* ordered Cd0.8Hg0.2S0.8Te0.2 (Imm2), +1% biaxial strain in the (001) plane: HSE06 longest S–neighbour distance in the first coordination sphere 2.584 Å, strain along the (001) plane normal -1.462 %
* chalcostibite CuSbS2 (Pnma): r²SCAN longest S–neighbour distance in the first coordination sphere 2.439 Å
* ordered AgBTe0.5SSe0.5 (C2), +3.6% biaxial strain in the (001) plane: r²SCAN longest S–neighbour distance in the first coordination sphere 1.955 Å, strain along the (001) plane normal -3.489 %
* TiTeSe2S2 (P-1), +2.4% biaxial strain in the (100) plane: r²SCAN+D3(BJ) longest S–neighbour distance in the first coordination sphere 2.650 Å, strain along the (100) plane normal -0.909 %
* MgGaAlSeS2Te (P1), +1.6% biaxial strain in the (001) plane: r²SCAN longest S–neighbour distance in the first coordination sphere 2.504 Å, strain along the (001) plane normal -2.056 %
* ZnGa2SeSTe2 (P1), -3% biaxial strain in the (100) plane: r²SCAN longest S–neighbour distance in the first coordination sphere 2.353 Å, strain along the (100) plane normal 2.448 %
* sulphur (S) (Cmme), at 1 GPa: HSE06+D3 longest S–neighbour distance in the first coordination sphere 1.859 Å, volume change -9.986 %
* Cd3Zn3S2Te4 (Cm), +1% biaxial strain in the (001) plane: HSE06 longest S–neighbour distance in the first coordination sphere 2.674 Å, strain along the (001) plane normal -0.655 %
* Fr2CuAgTiS4 (C222), +1% uniaxial strain along [010]: r²SCAN longest S–neighbour distance in the first coordination sphere 2.586 Å
* AgBi3S6 (P-1), -1.6% uniaxial strain along [010]: r²SCAN longest S–neighbour distance in the first coordination sphere 3.042 Å, ⟨ε_⊥⟩ 0.799 %
* BaCu2GeS3Se (P1), +1% biaxial strain in the (100) plane: r²SCAN longest S–neighbour distance in the first coordination sphere 2.502 Å, strain along the (100) plane normal -0.813 %
* Ni2PdS4 (Cmmm), at 3 GPa: r²SCAN longest S–neighbour distance in the first coordination sphere 2.368 Å, volume change -3.111 %
* YSF (Pnma), -3% biaxial strain in the (001) plane: r²SCAN longest S–neighbour distance in the first coordination sphere 3.056 Å, strain along the (001) plane normal 1.270 %
* RhGaS (Pmn21), -1% uniaxial strain along [010]: HSE06 longest S–neighbour distance in the first coordination sphere 2.494 Å, ⟨ε_⊥⟩ 0.350 %
* HfZrS2Se2 (Cm), +3% uniaxial strain along [010]: HSE06+D3 longest S–neighbour distance in the first coordination sphere 2.571 Å, ⟨ε_⊥⟩ -0.529 %
* Pb4SSe2Te (P2/m), +0.8% biaxial strain in the (001) plane: r²SCAN longest S–neighbour distance in the first coordination sphere 3.087 Å, strain along the (001) plane normal -0.830 %
* RbHS (Cmcm), +1% biaxial strain in the (001) plane: r²SCAN longest S–neighbour distance in the first coordination sphere 1.347 Å, strain along the (001) plane normal -0.686 %
* Cs5K3S2Se2 (Cm), -2.4% uniaxial strain along [100]: r²SCAN longest S–neighbour distance in the first coordination sphere 3.607 Å, ⟨ε_⊥⟩ 0.916 %
* Nb2TiSnS8 (P-1), -1.5% uniaxial strain along [001]: r²SCAN+D3(BJ) longest S–neighbour distance in the first coordination sphere 2.561 Å, ⟨ε_⊥⟩ 0.280 %
* orthorhombic SiS2 (Ibam), -0.75% uniaxial strain along [010]: r²SCAN+D3(BJ) longest S–neighbour distance in the first coordination sphere 2.128 Å
* MgV2S6 (C2/m), +1.5% biaxial strain in the (001) plane: r²SCAN longest S–neighbour distance in the first coordination sphere 2.746 Å, strain along the (001) plane normal -1.164 %
* InBiS2 (C2/m), at 4 GPa: PBEsol longest S–neighbour distance in the first coordination sphere 2.699 Å, volume change -7.068 %
* ordered Ac2Se1.5S0.5Te (Cm), -0.5% uniaxial strain along [010]: PBEsol longest S–neighbour distance in the first coordination sphere 3.015 Å, ⟨ε_⊥⟩ 0.204 %
* Au2SbAsS4 (P1), -1% biaxial strain in the (010) plane: r²SCAN longest S–neighbour distance in the first coordination sphere 2.752 Å, strain along the (010) plane normal 0.842 %